## monoclinic TaLuO$_{4}$ (P2/c), (010) facet
r²SCAN results
surface energy per unit area: 0.80 J/m2

## GaGeO3 (P-31m)
a photodiode's simulation (drift-diffusion, with HSE06's gap and AMSET on r²SCAN's bands) results
photodiode cut-off frequency: 9.76 GHz
product of 3 dB bandwidth and QE: 9.76 GHz
saturation current density J$_{sat}$: 525.5 A/cm²
QE at 193 nm: 100 %

## cubic ordered In$_{0.125}$Al$_{0.875}$As (F$\bar{4}$3m)
HSE06 results
theoretical band-gap energy: 2.05 eV

## BaHo2NiO5 (Immm)
r²SCAN+U results
remark: 4f levels left out
theoretical band-gap energy: 2.71 eV

## VAu4 (I4/m)
r²SCAN results
total magnetic moment per atom: 0.00 μ_B/atom
measured: saturation moment per atom = 0.2 μB (approximate, one of several experimental values)

## hexagonal TaBaSe$_{3}$ (P6$_{3}$/mmc)
r²SCAN results
total magnetic moment per atom: 0.00 μ_B/atom

## Rh7Pd6 (R-3m)
r²SCAN results
E$_{f}$: 0.24 eV per atom

## tetragonal GaFeMn (P4/mmm), double counting: fixed, bands: r2scan, kelvin: 600, wavelength: 5000
r²SCAN+DMFT at 600 K with a fixed double counting, paramagnetic, from the conductivity under 0.5 eV results
DMFT plasma frequency from the optical conductivity below 0.5 eV: 4.01 eV